Calculated properties

Calculations on the 2p core orbital of scandium in wolframite-type NbO4Sc (reference: scandium, in space group 194) with DFT-r2SCAN yield a core-electron binding energy (CEBE) measured from the VB top of 398.64 eV, a core-level shift (CLS) of 0.34 eV, an initial-state CLS of -2.21 eV and a core-hole screening contribution to the binding energy shift of 2.55 eV.